Simulation summary

| Crystal | Symmetry | System | Theory | Remark | Result |
|---|---|---|---|---|---|
| gallium phosphide | - | nearest-neighbor Si_Ga–V_Ga pair, charge -1, spin 1/2, about C1 symmetry, nucleus: P with 3 Ga at 2.31 to 2.33 Å, 3.63 Å from the atom with the most spin | PBEsol on HSE06 geometries | rough, as it's sensitive to the k-mesh; the isotropic part lacks core polarization; in a test radical the isotropic part was over 25% off the all-electron value | isotropic ³¹P hyperfine coupling a 11.3 MHz; axial ³¹P hyperfine coupling b (A∥ = a + 2b) 5.13 MHz |
| amorphous In-Ga-Zn oxide (In:Ga:Zn = 1:4:1) | - | Ga atom (bonded to 4 O; 2.93 Å from the defect) at an O vacancy holding two H (charge +2; as one H on metal and a hydroxyl; the missing O was bonded to 2 Ga and 1 Zn; nearest metals Ga at 1.9 Å, Ga at 2.2 Å, Zn at 2.6 Å, Ga at 3.0 Å and Ga at 3.6 Å) | r²SCAN | such values missed their lab check; a learned potential made the glass | quadrupole coupling C_Q of ⁷¹Ga 20.7 MHz; field-gradient asymmetry η 0.71 |
| ZrCl4/GaN(10-10) with Ga–F capping on every top Ga and N–H capping on every top N | - | coverage 1.01 per nm², reacted: ZrFCl4 (with F from the surface, on F and Ga) | r²SCAN+rVV10 | not checked against measurements; other products may be lower | reactive adsorption energy from the gas (negative if exothermic) -1.71 eV |
| amorphous phase of In-Ga-Zn-O with 1:3:2 cation stoichiometry | - | Ga atom (neighbours O at 1.84, 1.84 and 1.87 Å; nearest metal Zn at 2.79 Å; 1.93 Å from the defect) with the most spin in its sphere at an O vacancy with one H 3.9 Å away (charge 0; as H on metal; the missing O was bonded to 2 Ga and 1 Zn; the metals nearest to the vacant site are Zn at 1.4 Å, Ga at 1.9 Å, Ga at 2.3 Å, Zn at 3.1 Å and Zn at 3.7 Å) | LAK on r²SCAN geometries | not checked against measurements; a learned potential made the glass; the isotropic part lacks core polarization; this form is never the stable one in HSE06 | isotropic ⁶⁹Ga hyperfine coupling 1393 MHz; principal ⁶⁹Ga hyperfine value (smallest in size) 1318 MHz; principal ⁶⁹Ga hyperfine value (middle in size) 1320 MHz; principal ⁶⁹Ga hyperfine value (largest in size) 1540 MHz |
| amorphous phase of In-Ga-Zn-O with 3:1:2 cation stoichiometry | - | O atom (bonded to 2 In and 2 Zn; 3.45 Å from the defect) at interstitial H (charge -1; as a hydroxyl; nearest metals Ga at 2.6 Å, In at 2.7 Å, In at 2.7 Å, Zn at 2.8 Å and Zn at 2.8 Å) | HSE06 on r²SCAN geometries | such values missed their lab check; a learned potential made the glass; metals trap two of the electrons, and in HSE06 such forms are almost never as stable as charge +1; includes a lasting rearrangement of the glass; the sign means little, as η is near 1 | quadrupole coupling C_Q of ¹⁷O -2.83 MHz |
| hydroxylated monoclinic HfO2(-111), with 2.3 terminal OH and 2.3 bridging OH per nm² | - | Br atom (in Br2HHfO; bonded to Hf) of the adsorbed product of the step O-HfBr3* + H2O → O-HfBr2(OH)* + HBr (earlier: HfBr4 binds at O-H and loses Br as HBr), coverage 0.76 per nm² | r²SCAN ΔSCF on r²SCAN+rVV10 geometries | its lab check passed, but had no case like this; the product may have lower forms | core-level Br 3d5/2 binding energy (from the vacuum level of the adsorbate-free surface, calibrated to one measured line) 74.06 eV |
| gaseous InCl(OH)2 | - | name: chlorodihydroxoindium | G0W0@ωB97X-D3(BJ)//ωB97X-D3(BJ) | not checked against measurements | binding energy of occupied level 8 (counted from the highest, with levels of like energy grouped) 17.1 eV; binding energy of occupied level 9 (counted from the highest, with levels of like energy grouped) 24.4 eV; binding energy of occupied level 10 (counted from the highest, with levels of like energy grouped) 25.8 eV; binding energy of occupied level 11 (counted from the highest, with levels of like energy grouped) 26.1 eV; binding energy of occupied level 12 (counted from the highest, with levels of like energy grouped) 30.7 eV |
| C_O-F complex near the a-SiO2/a-InGaZnO4 interface | - | 5.4 Å deep in a-InGaZnO4, measured from interface 1 | HSE | one site in one model | net spin moment (charge state +4) 1 μB; largest Hirshfeld spin of one atom, on O (charge state +4) 0.59 μB |
| zinc oxide | - | nearest-neighbor Cu_Zn–S_O pair, lowest-energy configuration for each charge state | HSE | not checked against measurements | transition level above valence band (+1/0) 0.51 eV; pressure coefficient of the transition level's height above the valence band (+1/0) -6 meV/GPa; pressure coefficient of the transition level's depth below the conduction band (+1/0) 22 meV/GPa |
| clean Si(111)-2x2, adatom model | - | reaction Si3H8(g) → Si3H7* + H* (dissociative adsorption; Si3H7 goes to the Si rest atom and H to the Si adatom) at an adatom and the nearest rest atom (bare Si and bare Si), 1.54 nm² surface cell | transition-state theory on RPBE//r²SCAN+rVV10 | r2SCAN+rVV10 missed its lab check on barriers; a lower path may exist | log10 of the rate of crossing the barrier in s⁻¹ (from the gas at 1 Torr, per free site, 400 °C) -7.2; log10 of the rate of crossing the barrier in s⁻¹ (from the gas at 1 Torr, per free site, 600 °C) -5.4; log10 of the rate of crossing the barrier in s⁻¹ (from the gas at 1 Torr, per free site, 800 °C) -4.2; log10 of the rate of crossing the barrier in s⁻¹ (from the gas at 1 Torr, per free site, 1000 °C) -3.3 |
| alpha-quartz SiO2 | P3221 | vacancy of O next to interstitial H, net spin 0 μB at charge +3 and 1 μB at charge +2 | HISS | one charge is never the lowest (negative U); the pair isn't bound at some charges; an unsure charge correction; this method missed its lab check | transition level above valence band (+3/+2) 3.94 eV; transition level below conduction band (+3/+2) 5.03 eV |
| Mg-for-Ir substitution at the Σ5 (310)[001] symmetric tilt grain boundary in IrAl of CsCl type | - | area per solute atom of 0.85 nm² | GGA-PBEsol | not checked against measurements | segregation energy from a substitutional site in bulk IrAl (negative if bound) (most stable site) -1.08 eV |